Crystal & Case & Functional & Remark & Segregation energy from a substitutional site in bulk Mo (negative if bound) [eV] \\
\hline
Zn at the Mo(110)/Ru(0001) coincidence interface & substitutional Mo site, distance to interface 1.2 Å, area per solute atom 1.05 nm², surface unit cell ratio 15:16, rotation angle 24.7°, Ru strain 3% and 0.9% & r²SCAN & not checked against measurements; an idealized interface, with no sites tried inside the Ru & -0.31 \\